First-principles data

r2SCAN+rVV10 run on PSe (space group P21/c), (001) slab, P termination above Se finished: surface energy = 0.1 J/m²